Ir (Fm-3m), freestanding 0.22-nm-thick (111)-oriented thin film, 1 ML thick by RPBE on rescaled r2SCAN geometries (remark: not checked against measurements; the relaxation wasn't fully converged) => excess energy over the bulk crystal (0 K) 1.817 eV/atom, excess energy per nominal surface area (0 K) 2.22 J/m²
TiSi2 (Fddd), free-standing wire, 1.32 nm across and running along [010],, a < b < c setting, 81 atoms per wire unit cell, composition Ti27Si54 by RPBE on rescaled r2SCAN geometries (remark: not checked against measurements; partly reconstructed from the ideal cut) => excess energy over the bulk crystal (0 K) 0.451 eV/atom, excess energy per nominal surface area (0 K) 1.68 J/m²
TaN (P-6m2), free-standing wire, 1.14 nm across and running along [2-1-10],, wire stoichiometry Ta14N14, 28 atoms in the 1D unit cell by PBEsol on rescaled r2SCAN geometries (remark: not checked against measurements) => excess energy over the bulk crystal (0 K) 0.829 eV/atom, excess energy per nominal surface area (0 K) 3.56 J/m²
Mo2N (I41/amd), freestanding 0.4-nm-thick (001)-oriented thin film, 6 ML thick by PBEsol on rescaled r2SCAN geometries (remark: not checked against measurements) => excess energy over the bulk crystal (0 K) 0.658 eV/atom, excess energy per nominal surface area (0 K) 1.77 J/m²
Pd2Si (P-62m), free-standing 0.9 nm thick (0001) film, 5 atomic layers, both faces Pd/Si-terminated and cut 1.75 Å above the next Pd/Si layer by RPBE on rescaled r2SCAN geometries (remark: not checked against measurements) => excess energy over the bulk crystal (0 K, surplus atoms referred to diamond Si) 0.218 eV/atom, excess energy per nominal surface area (0 K, surplus atoms referred to diamond Si) 1.08 J/m²
WC (P-6m2), free-standing 0.73 nm thick (11-20) film, 5 atomic layers by RPBE on rescaled r2SCAN geometries (remark: not checked against measurements) => excess energy over the bulk crystal (0 K) 0.634 eV/atom, excess energy per nominal surface area (0 K) 3.50 J/m²
Ta (Im-3m), free-standing 0.23 nm thick (110) film, 1 atomic layer by DFT-r2SCAN (remark: not checked against measurements) => excess energy over the bulk crystal (0 K) 3.049 eV/atom, excess energy per nominal surface area (0 K) 3.15 J/m²
RuSi (Pm-3m), free-standing 0.48 nm diameter [110] nanowire, 6 atoms per repeat, as Ru3Si3 by RPBE on rescaled r2SCAN geometries (remark: not checked against measurements) => excess energy over the bulk crystal (0 K) 1.375 eV/atom, excess energy per nominal surface area (0 K) 2.08 J/m²
Cu (Fm-3m), free-standing 0.85 nm diameter [111] nanowire, 31 atoms per repeat by DFT-r2SCAN (remark: not checked against measurements) => excess energy over the bulk crystal (0 K) 0.658 eV/atom, excess energy per nominal surface area (0 K) 1.97 J/m²
MoP (P-6m2), freestanding 3.98-nm-thick (0001)-oriented thin film, 25-layer slab, Mo-terminated on both sides by DFT-r2SCAN (remark: not checked against measurements) => excess energy over the bulk crystal (0 K, surplus atoms referred to Mo metal) 0.151 eV/atom, excess energy per nominal surface area (0 K, surplus atoms referred to Mo metal) 3.32 J/m²
W (Im-3m), free-standing 1.7 nm diameter [100] nanowire, 45 atoms per repeat by PBEsol on rescaled r2SCAN geometries (remark: not checked against measurements) => excess energy over the bulk crystal (0 K) 0.921 eV/atom, excess energy per nominal surface area (0 K) 3.96 J/m²
Ag (Fm-3m), freestanding 0.44-nm-thick (110)-oriented thin film, 3 ML thick by PBEsol on rescaled r2SCAN geometries (remark: not checked against measurements) => excess energy over the bulk crystal (0 K) 0.576 eV/atom, excess energy per nominal surface area (0 K) 1.19 J/m²
IrSi (Pnma), freestanding 0.63-nm-thick (001)-oriented thin film, atomic layers: 8, termination: Si on Ir (both surfaces), as-cut outer layer spacing: 0.89 Å by DFT-r2SCAN (remark: not checked against measurements) => excess energy over the bulk crystal (0 K) 0.651 eV/atom, excess energy per nominal surface area (0 K) 2.31 J/m²
AlRu (Pm-3m), free-standing wire, 0.95 nm across and running along [100],, wire stoichiometry Al8Ru8, 16 atoms in the 1D unit cell by PBEsol on rescaled r2SCAN geometries (remark: not checked against measurements) => excess energy over the bulk crystal (0 K) 0.998 eV/atom, excess energy per nominal surface area (0 K) 2.88 J/m²
TiN (Fm-3m), freestanding 1.8-nm-thick (110)-oriented thin film, 12 ML thick by DFT-r2SCAN (remark: not checked against measurements; magnetic here, unlike the bulk, perhaps spuriously) => excess energy over the bulk crystal (0 K) 0.195 eV/atom, excess energy per nominal surface area (0 K) 2.95 J/m²
Ru (P63/mmc), free-standing 1.22 nm thick (11-20) film, 9 atomic layers by RPBE on rescaled r2SCAN geometries (remark: not checked against measurements) => excess energy over the bulk crystal (0 K) 0.442 eV/atom, excess energy per nominal surface area (0 K) 3.12 J/m²
TiAl3 (I4/mmm), freestanding 0.46-nm-thick (112)-oriented thin film, D022 structure, 2 atomic layers by PBEsol on rescaled r2SCAN geometries (remark: not checked against measurements) => excess energy over the bulk crystal (0 K) 0.657 eV/atom, excess energy per nominal surface area (0 K) 1.54 J/m²
Mo (Im-3m), freestanding 0.18-nm-thick (111)-oriented thin film, 2 ML thick by PBEsol on rescaled r2SCAN geometries (remark: not checked against measurements) => excess energy over the bulk crystal (0 K) 3.866 eV/atom, excess energy per nominal surface area (0 K) 3.65 J/m²
CoSi2 (Fm-3m), freestanding 0.31-nm-thick (111)-oriented thin film, atomic layers: 3, termination: Si on Co (both surfaces), as-cut outer layer spacing: 0.77 Å by DFT-r2SCAN (remark: not checked against measurements) => excess energy over the bulk crystal (0 K) 0.788 eV/atom, excess energy per nominal surface area (0 K) 1.55 J/m²
NbAs (I41md), freestanding 0.45-nm-thick (112)-oriented thin film, thickness: 4 atomic layers, surfaces: nonequivalent, top termination: Nb by DFT-r2SCAN (remark: not checked against measurements) => excess energy over the bulk crystal (0 K) 0.709 eV/atom, excess energy per nominal surface area (0 K) 1.45 J/m²
AlNi (Pm-3m), free-standing wire, 0.46 nm across and running along [100],, wire stoichiometry Al2Ni2, 4 atoms in the 1D unit cell by RPBE on rescaled r2SCAN geometries (remark: not checked against measurements; the relaxation wasn't fully converged) => excess energy over the bulk crystal (0 K) 1.315 eV/atom, excess energy per nominal surface area (0 K) 1.98 J/m²
Co (Fm-3m), free-standing 1 nm thick (111) film, 5 atomic layers by r2SCAN on rescaled PBEsol geometries (remark: not checked against measurements) => excess energy over the bulk crystal (0 K) 0.317 eV/atom, excess energy per nominal surface area (0 K) 2.38 J/m²
Nb (Im-3m), free-standing 3.05 nm thick (110) film, 13 atomic layers by RPBE on rescaled r2SCAN geometries (remark: not checked against measurements) => excess energy over the bulk crystal (0 K) 0.146 eV/atom, excess energy per nominal surface area (0 K) 1.92 J/m²
IrAl (Pm-3m), free-standing 1.47 nm diameter [100] nanowire, 38 atoms per repeat, as Al19Ir19 by RPBE on rescaled r2SCAN geometries (remark: not checked against measurements) => excess energy over the bulk crystal (0 K) 0.501 eV/atom, excess energy per nominal surface area (0 K) 2.15 J/m²